Calculated properties

According to GGA-PBEsol, Pd5Sn (space group C2/m) has a DOS near EF (about ±0.2 eV) of 0.592 states/eV per atom, a Voigt–Reuss–Hill shear modulus of 52.58 GPa, a Young's modulus (Voigt–Reuss–Hill average) of 144.4 GPa, a Voigt-Reuss-Hill Poisson ratio ν_VRH of 0.373, a longitudinal sound velocity vl (polycrystalline) of 4.689 km/s and a transverse sound velocity vt of the polycrystalline aggregate of 2.111 km/s.
At the GGA-PBEsol level, Al3CoNi2 (space group P4/mmm, tetragonal) shows a DOS near EF (about ±0.2 eV) of 0.488 states/eV per atom.
According to r²SCAN, LiLuZn (space group P-62m, hexagonal) has a DOS near EF (about ±0.2 eV) of 0.716 states/eV per atom.
At the LDA level, CaCo2SbSi (space group I4mm, tetragonal) (-2.4% biaxial strain in the (001) plane) shows a DOS near EF (about ±0.2 eV) of 0.504 states/eV per atom.
At the GGA-PBEsol level, Ag2BeSe4Sn (space group I-42m, tetragonal) shows a DOS near EF (about ±0.2 eV) of 0.097 states/eV per atom, a Voigt–Reuss–Hill shear modulus of 18.27 GPa, a Young's modulus (Voigt–Reuss–Hill average) of 49.70 GPa, a C11 of 69.55 GPa, a C12 of 51.33 GPa and a C13 of 52.16 GPa.
At the r²SCAN level, CoPtSi2 (space group P21, monoclinic) shows a DOS near EF (about ±0.2 eV) of 0.367 states/eV per atom.
According to v2-sregTM, Co2GaTa (space group Fm-3m, cubic) (-2.4% biaxial strain in the (001) plane) has a DOS near EF (about ±0.2 eV) of 0.215 states/eV per atom, a Fermi-surface average of vF of 4.382 10⁵ m/s, a spin polarization P close to the Fermi level of 99.83 % and a largest atomic spin magnetic moment of 1.053 Bohr magnetons.
According to SCAN, AlGe2In (space group P4/mmm, tetragonal) (remark: doubtful) has a DOS near EF (about ±0.2 eV) of 0.380 states/eV per atom and a Fermi-surface average of vF of 11.04 10⁵ m/s.